DFT results

compound & symmetry & case & functional & remark & result \\
\hline
CoPt3Si8 & Pm-3m & - & DFT-PBEsol & - & frequency of the lowest Γ-point optical mode (negative values denote imaginary frequencies) 97.82 1/cm \\
tetragonal InCuTi2 & P4/mmm & - & hybrid DFT (HSE06) & doubtful & maximum site-projected spin moment 0.888 Bohr magnetons \\
tetragonal AlCd2AgTe4 & I-42m & under 6 GPa pressure & PET-MAD-S 1.6+D3(BJ) (machine-learned potential) & - & V/N 29.0 A^3/atom \\
trigonal MoSiGe & P3212 & - & hybrid DFT (HSE06) & - & computed bandgap energy 0.52 eV \\
orthorhombic Ca2SrSSe2 & Immm & - & DFT (r2SCAN) & - & Ca–neighbour distance averaged over the 6 closest atoms 2.963 angstrom \\
tetragonal MgAu2Hf & P4/mmm & - & hybrid DFT (HSE06) & - & frequency of the lowest Γ-point optical mode (negative values denote imaginary frequencies) 64.63 1/cm \\
tetragonal In2Pd & I4/mcm & +1.6% (100) biaxial strain & hybrid DFT (HSE06) & without LO-TO splitting & ω_max(Γ) 183 1/cm \\
tetragonal In3HfZr2 & P4/mmm & - & DFT-PBEsol & - & C33 156.8 GPa; C44 86.62 GPa; Drude ħω_p (rms average over x, y and z) 5.001 eV; intraband plasma frequency ωp (E ∥ ab) 5.512 eV; Drude plasma energy ħω_p along the c axis 3.775 eV; direction-averaged ρλ 11.67 10⁻¹⁶ Ω m² \\
PbZrO3 & P21/m & at 16 GPa & r²SCAN+rVV10 & - & computed bandgap energy 3.10 eV \\
monoclinic RuAsSe & P21/c & - & PET-OMat-S (machine-learned potential) & - & lattice thermal conductivity (κxx + κyy + κzz)/3 at 300 K 26.20 W/(m K); directionally averaged lattice thermal conductivity at 300 K without isotope scattering 28.57 W/(m K) \\
In2GeTe4 & C2/m & - & DFT (LDA) & - & V/N 28.9 A^3/atom \\
Be2Zn4Se4STe & P1 & - & DFT (LDA) & - & electron band mass 0.16 m_0 \\
orthorhombic Ti2BN & Cmcm & - & DFT-PBEsol & - & frequency of the lowest Γ-point optical mode (negative values denote imaginary frequencies) 176.7 1/cm \\
rhombohedral ordered In0.6Ga0.4As0.8P0.2 & R3m & - & DFT-PBEsol & - & heat of formation -0.22 eV atom⁻¹ \\
tetragonal SnHg4Se5 & I4/mmm & - & DFT-PBEsol & - & K0 68 GPa \\
monoclinic ordered Hf0.5Zr0.5O2 & Pc & +1% (001) biaxial strain, out-of-plane dimension fixed & DFT (r2SCAN) & - & average nearest-neighbor distance 2.075 angstrom; minimum distance from Zr to its nearest neighbors 2.045 angstrom; maximum first-shell Zr–neighbour separation r_max 2.298 angstrom \\
monoclinic BiCdS2I & C2/m & same cell size and shape as MgBiS2I & hybrid DFT (HSE06) & - & average nearest-neighbor distance 2.662 angstrom; Cd-site bond length averaged over the 6 nearest neighbours 2.783 angstrom \\
tetragonal GaPt2TiSr & I-4m2 & -1% (001) biaxial strain & HISS & without LO-TO splitting & ω_max(Γ) 244 1/cm \\
orthorhombic WTi2Si6 & C222 & - & DFT (LDA) & doubtful: it includes the strain energy of another functional's geometry & heat of formation -0.61 eV atom⁻¹ \\
tetragonal ordered Mg0.5Zn0.5Te & P-4m2 & +1% (100) biaxial strain & PET-OMat-S (machine-learned potential) & - & E(ε) − E(0) 1.467 meV per atom; half-trace of the in-plane stress tensor (compression negative) 0.712 GPa \\
rhombohedral Au3La3SbP2H3 & R3 & same cell size and shape as La3Au3SbAs2H3 & PET-OMAD-S (machine-learned potential) & - & frequency of the lowest Γ-point optical mode (negative values denote imaginary frequencies) 54.14 1/cm \\
orthorhombic Y2BaS2Se2 & Cccm & same cell size and shape as BaIn2S2Se2 & DFT (r2SCAN) & - & computed lowest direct bandgap 2.301 eV \\
orthorhombic WMo2Nb & Ama2 & - & HSE12 & - & electronic density of states near the Fermi level (within about 0.4 eV) 0.493 states/eV per atom; highest zone-center phonon frequency of the computed cell 291.0 1/cm \\
RbLiGa2S4 & I-4 & +3% biaxial strain in the (100) plane & hybrid DFT (HSE06) & - & computed bandgap energy 3.37 eV \\